DFT results

[r2SCAN] Sc4NbP5 (space group No. 139): mass density = 3.92 g/cc, energy relative to competing phases = 84 meV/atom, cohesive energy = 5.44 eV per atom, density of states at the Fermi energy = 0.30 per eV per atom
[Boltzmann equation in PET-MAD, on a structure that the potential relaxed and DFT didn't] K3NaGa4O8 (space group No. 14), temperature: 300: mean lattice thermal conductivity κL at 300 K (BTE, machine learning potential) = 1.68 W/m-K, mean lattice contribution to the thermal conductivity at 300 K with all elements monoisotopic (Boltzmann equation, machine-learnt potential) = 1.68 W/m-K, mode-averaged relative phonon linewidth ⟨Γ/ω⟩ (MLFF + BTE, 300 K) = 3.92 %, four-phonon scattering rate normalized to the total rate for heat-carrying phonons at 300 K (BTE with MLP force constants) = 12.0 %, phonon mean free path at which the normalized cumulative κL reaches 0.5 (BTE with an MLFF, T = 300 K) = 15.2 nm
[r2SCAN+rVV10] wurtzite zinc sulfide (space group No. 186): mass density = 4.18 g/cc, energy relative to competing phases = -568 meV/atom, cohesive energy = 3.34 eV per atom [experiment: density 4.09 g/cm³ (wurtzite 2H, X-ray density); ZnS (phase not stated): cohesive energy 3.16 eV per atom]
[r2SCAN] VMn7Co4Zn2Ga2 (space group No. 111): formation energy per atom = -0.1 eV per atom
[r2SCAN+rVV10 with the gap of HSE06, with independent particles] Al2SbAs (space group No. 115): maximum principal index of refraction at λ = 1550 nm = 3.10
[HSE06] K2Cu2SeS (space group P-6m2): calculated E_gap = 1.4 eV
[optB86b-vdW] MoTeSe (space group P63mc): mass density = 7.36 g/cc, energy relative to competing phases = 21 meV/atom
[r2SCAN] BP3O6N2 (space group No. 1): calculated E_gap = 6.8 eV
[r2SCAN] Tc5Si3 (space group No. 140): electrical resistivity at 300 K = 146 uOhm cm
[Boltzmann equation in r2SCAN+rVV10] Au3NbTe4 (space group P-43m), temperature: 300: κl,avg (300 K, phonon BTE, r2SCAN) = 2.64 W/m-K, lowest directional κL at 300 K (r2SCAN, phonon BTE) = 2.64 W/m-K, lattice thermal conductivity anisotropy ratio κ_max/κ_min at 300 K (BTE, r2SCAN) = 1.00, r2SCAN BTE mode-averaged phonon linewidth normalized by frequency at 300 K = 2.78 %, relative coherence contribution to the lattice thermal conductivity at 300 K (BTE, r2SCAN) = 1.82 %
[strained cells' stresses (r2SCAN+rVV10)] InAlSb2 (space group No. 122), temperature: 300, carriers: electrons, doping: 19: longitudinal elastic stiffness given to AMSET = 88 GPa
[r2SCAN+rVV10] MgCd2Sb6 (space group No. 98): incompressibility = 35 GPa